| Compound | Symmetry | Method | Remark | Energy of mixing from BaReO3 and BaGeO3 in the P63/mmc structure [meV/atom] |
|---|---|---|---|---|
| Ba2ReGeO6 | P-3m1, #164 | PBEsol | doubtful: the cell and its end members may not have kept one structure | 84.08 |